Calculated properties

[MVS] triclinic ReNbS4 (space group P-1), sheet, thickness of 2 layers: ionisation energy = 6.14 eV
[HSEsol+SOC] cubic IrLaGe (space group P2_13), (0 0 1) surface plane, slab thickness = 12.9 Å: calculated band gap Eg = 0.00 eV [experimental value: bulk IrLaGe (tI12 (LaPtSi), I41md): band gap 0 eV (a metal, no gap)]
[BEEF-vdW] orthorhombic Pd2Sc5As (space group Fmmm): N(E) within ~0.4 eV of EF = 0.992 states/eV per atom
[DFT-PBEsol] triclinic ZnCs2P2Se6 (space group P-1), As_Se (site 1 of 6), site fraction 1/24: lattice constant a = 7.538 Å, b-axis lattice constant = 7.945 Å, c lattice constant = 12.54 Å, average distance from the dopant site to its nearest neighbor = 2.309 Å, volumetric strain based on volume per atom = 0.475 %